Calculated properties

H-terminated Si(111) (one H per surface Si atom), reaction Si-H* + AlMe3 → Si-AlMe2* + CH4 (ligand exchange on a hydrogen-ended surface), 1.15 nm² cell
functional: r2SCAN+rVV10
remark: its k-points omit Γ, so the gap may be too wide
lowest unoccupied level of the slab (after the step, with any gaseous product gone, relative to vacuum): -3.37 eV